Simulation summary

[PBEsol on HSE06 geometries] wurtzite AlN in P63mc, Li on Al's site next to Mg on Al's site, charge -1, spin 1, about Cs symmetry, nucleus: N with 3 Al at 1.82 to 1.85 Å and 1 Li at 1.92 Å, 3.23 Å from the atom with the most spin, mean of 2 alike: isotropic ¹⁴N hyperfine coupling a = 2.29 MHz, axial ¹⁴N hyperfine coupling b (A∥ = a + 2b) = 2.38 MHz, quadrupole coupling eQVzz/h of ¹⁴N = -0.51 MHz, net spin on the atom (in its Voronoi cell) = 0.118 electrons